We ran LAK ΔSCF on r2SCAN geometries on a Ga atom (neighbours O at 1.82, 1.83, 1.85 and 1.86 Å; nearest metal Ga at 3.05 Å) in amorphous In-Ga-Zn oxide (In:Ga:Zn = 1:4:1) (defect-free, quenched sample 3) (remark: not checked against measurements; a learned potential made the glass) and found that its core-level Ga 2p binding-energy shift (relative to its element's mean in the defect-free film) is -0.12 eV.
When a Ga atom (with a share of the trapped electrons; neighbours O at 1.89, 1.89 and 1.92 Å; nearest metal Ga at 2.45 Å; 2.78 Å from the defect) at interstitial H (charge -1; as a hydroxyl; nearest metals Ga at 2.3 Å, Ga at 2.8 Å, Ga at 2.8 Å, Ga at 2.8 Å and Ga at 3.2 Å) in amorphous indium-gallium oxide (1:5 In:Ga) is calculated with HSE06 ΔSCF on r2SCAN geometries (remark: not checked against measurements; a learned potential made the glass; the structure isn't a minimum in HSE06; metals trap two of the electrons, and in HSE06 such forms are almost never as stable as charge +1; without the cell's charged background, about 0.2 eV higher per unit of positive charge), the core-level Ga 2p binding-energy shift (relative to its element's mean in the defect-free film) is -0.98 eV.